Computed values

- (2×2) phase of fcc-site O on Ir(111) at 1/4 ML coverage, Cl atom (bonded to Si, and to Ir of the surface) of intact adsorbed SiCl4, coverage 0.98 × 10¹⁴ cm⁻²: RPBE ΔSCF on r²SCAN+rVV10 geometries (remark: not checked against measurements; at best metastable, as a reacted form is lower) Cl 2p3/2 core-electron binding energy shift (ΔCEBE) relative to Cl bound to Si in an isolated SiCl₄ molecule once the adsorbate-free substrate's work function is added -1.35 eV